Simulation summary

According to DFT-PBEsol, a neutral vacant Ba site (Va_{Ba}) (next to 2 Ag and 10 Zn) in Ba2AgZn3 [Fmmm, No. 69] (24-atom host supercell, chemical potentials taken from the elemental phases) has a formation energy of 2.60 eV.